[optB88-vdW//r²SCAN+rVV10] aminated monoclinic HfO2(001), with 3.8 bridging NH2 and 3.8 bridging OH per nm², reaction C4H9S* + H* → BuSH at a full inhibitor layer of butanethiol (bound by BuSH + NH2* → C4H9S* + NH3; 3.8 per nm²), 1.06 nm² cell (remark: r2SCAN+rVV10 missed its lab check on layers' densities and losses; the slab has a lower form): reaction energy excluding product desorption = 0.36 eV, energy change of reaction, with the gaseous product released from the surface = 1.70 eV, by-product desorption energy = 1.34 eV